First-principles data

| Crystal | Space group | Theory | Centre-to-centre layer separation in the crystal [Å] | min. interlayer contact length [Å] |
|---|---|---|---|---|
| NbSe3 | P21/m | r²SCAN+rVV10 | 9.28 | 3.81 |